Calculated properties

[r²SCAN+rVV10] monoclinic BaPb2O2Te (P21/m): 2p orbital population per O atom (occupied states) = 5.1, occupied O 2p band center relative to the valence band maximum = -2.58 eV, 5s orbital population per Te atom (occupied states) = 1.8, occupied Te 5s band center relative to the valence band maximum = -9.92 eV, 5p orbital population per Te atom (occupied states) = 4.7, occupied Te 5p band center relative to the valence band maximum = -1.21 eV
[r²SCAN+rVV10] orthorhombic SrLaAgTe3 (Pnma): mean Bader charge on silver atoms = -0.02 e, mean Bader charge on strontium atoms = 1.51 e, mean Bader charge on lanthanum atoms = 1.73 e, mean Bader charge on tellurium atoms = -1.07 e